monoclinic HfO2 (P21/c, no. 14), Nb_{Hf}-Zr_{Hf}, charge 0, spin 1/2, about C1 symmetry, nucleus: Hf with 7 O at 2.05 to 2.24 Å, 3.39 Å from the atom with the most spin
functional: r²SCAN on HSE06 geometries
remark: hardly checked against measurements for such a metal; the isotropic part lacks core polarization
¹⁷⁷Hf Fermi contact hyperfine interaction: 4.79 MHz
dipolar ¹⁷⁷Hf hyperfine coupling constant T (A∥ = a_iso + 2T): 0.47 MHz

β-Si3N4 (P63/m), Hf on Si's site next to Si on N's site, charge -2, spin 1/2, on the N site with 3 Si at a mean 1.74 Å, about C1 symmetry, nucleus: Hf with 4 N at 2.07 to 2.93 Å, part of the defect, 2.78 Å from the atom with the most spin
functional: PBEsol on HSE06 geometries
remark: the isotropic part lacks core polarization
¹⁷⁷Hf Fermi contact hyperfine interaction: 49.4 MHz
dipolar ¹⁷⁷Hf hyperfine coupling constant T (A∥ = a_iso + 2T): 7.65 MHz

ordered Hf0.5Zr0.5O2 (Pc, no. 7), La_{Hf}-La_{Zr}, polar orthorhombic phase, Hf and Zr in alternate (001) planes, charge -1, spin 1/2, about C1 symmetry, nucleus: Hf with 7 O at 2.11 to 2.15 Å, 2.14 Å from the atom with the most spin
functional: PBEsol on HSE06 geometries
remark: this charge is never the stable one; the defect's images may have set the spin's place; the isotropic part lacks core polarization
¹⁷⁷Hf Fermi contact hyperfine interaction: -13.4 MHz
dipolar ¹⁷⁷Hf hyperfine coupling constant T (A∥ = a_iso + 2T): -0.35 MHz

bixbyite In2O3 (Ia-3, no. 206), Hf_{In}-O_{i}, charge 0, spin 1/2, on the In site with 6 O at a mean 2.19 Å, about C1 symmetry, nucleus: Hf with 7 O at 2.01 to 2.21 Å, part of the defect, 2.01 Å from the atom with the most spin
functional: DD-PBE0 on HSE06 geometries
remark: this charge is never the stable one; the isotropic part lacks core polarization
¹⁷⁷Hf Fermi contact hyperfine interaction: -22.4 MHz
dipolar ¹⁷⁷Hf hyperfine coupling constant T (A∥ = a_iso + 2T): -0.62 MHz

α-Al2O3 (R-3c), Hf on Al's site next to N on O's site, charge +1, spin 1/2, about C1 symmetry, nucleus: Hf with 5 O at 1.97 to 2.14 Å and 1 N at 2.16 Å, part of the defect, 2.16 Å from the atom with the most spin
functional: PBEsol on HSE06 geometries
remark: the isotropic part lacks core polarization
¹⁷⁷Hf Fermi contact hyperfine interaction: 38.4 MHz
dipolar ¹⁷⁷Hf hyperfine coupling constant T (A∥ = a_iso + 2T): 10.7 MHz